At the PET-MAD-S 1.6 (machine-learned potential) level, Nb$_{3}$Mo$_{2}$N$_{5}$ [#166] shows a B$_{0}$ of 259 GPa.